{"compound": "In5AlP2As4", "space_group": "P3m1", "system": "V_P^{×} defect (next to 4 In), supercell of 48 atoms", "method": "r2SCAN", "remark": "doubtful: the moment doesn't fit the electron count, so bands are partly filled on this k-mesh", "net spin magnetic moment per cell [μB]": 0.556, "maximum atom-resolved spin moment [μB]": 0.040}
{"compound": "Pb4SnSe4Te", "space_group": "Cm", "system": "(010) surface plane, 4.3 Å thick film", "method": "r2SCAN", "specific surface energy [J m-2]": 0.21}
{"compound": "ScRuCoP2", "space_group": "I-4m2", "system": "(100) surface, 7.6 Å film", "method": "r2SCAN", "work function [eV]": 4.44}
{"compound": "HfZn8", "space_group": "I4/mmm", "method": "HSE06", "calculated electronic band gap [eV]": 0.00}